Q: What does PBEsol on rescaled r2SCAN geometries (VASP) give for P on Si's site at the triple Shockley stacking fault (5,3) on (0001) in SiC (P63mc) (4H polytype, Zhdanov numbers counted towards the Si face, charge +1, relative to its cubic site in the bulk on the polar fault's lower-energy side) (remark: not checked against measurements; uncertain by about 0.01 eV from the potential step across the fault)?
A: The E_site (cubic stacking, 0.9 Å from the fault midplane toward the anion face) is 0.162 eV, the relative energy of the site with local hexagonal stacking 1.6 Å from the fault midplane on the cation-face side is 0.235 eV and the E_site (cubic stacking, 3.5 Å from the fault midplane toward the anion face) is 0.096 eV.